wurtzite gallium mononitride (No. 186), (Zn_{Ga}–Mg_{Ga}) defect complex, charge 0, spin 1, about Cs symmetry | DD-PBE0 on HSE06 geometries (remark: probably depends on the cell's size) | N↑ − N↓ summed over all Ga atoms -0.07 electrons | N↑ − N↓ summed over all Mg atoms 0.01 electrons | N↑ − N↓ summed over all N atoms 2.00 electrons | N↑ − N↓ summed over all Zn atoms 0.06 electrons
beta-gallium sesquioxide (No. 12), (Li_{i}–Li_{Ga}) defect complex, charge 0, spin 1/2, on the Ga site with 4 O at a mean 1.84 Å, about C1 symmetry | r²SCAN on HSE06 geometries (remark: a lower, rearranged state exists) | N↑ − N↓ summed over all Ga atoms -0.02 electrons | N↑ − N↓ summed over all Li atoms 0.00 electrons | N↑ − N↓ summed over all O atoms 1.02 electrons